First-principles data

HSE06 on r²SCAN geometries run on low-density a-InGaZnO4 (ρ = 4.75 g/cm³), O atom (bonded to 2 In, 1 Ga and 1 Zn; 2.77 Å from the defect) at an O vacancy holding two H (charge +2; as one H on metal and a hydroxyl; the missing O was bonded to 1 In and 3 Zn; nearest metals Zn at 1.9 Å, In at 1.9 Å, Zn at 2.0 Å, Zn at 3.1 Å and Zn at 3.2 Å) (remark: such values missed their lab check; a learned potential made the glass) finished: oxygen-17 quadrupolar coupling C_Q = 3.71 MHz